Computed values

## intermetallic LaCo (space group P63/mmc), biaxially strained by -0.5% in the (0001) plane
LDA results
volume: 20.6 Å³ per atom

## Pd2CuGa (space group P4/mmm), +1.6% biaxial strain in the (001) plane
PET-OMat-S (machine-learned potential) results
volume: 14.3 Å³ per atom

## lead lanthanum selenide PbLa2Se3 (space group P-3m1)
SevenNet-0 (machine-learned potential) results
volume: 29.9 Å³ per atom

## intermetallic BaAg2Pd (space group Cmcm)
r²SCAN results
volume: 24.9 Å³ per atom